Computed values

Q: What does GLLB-SC give for ScAgSe2 (P-3m1)?
A: The orientationally averaged effective hole mass (harmonic average) is 0.300 m_0.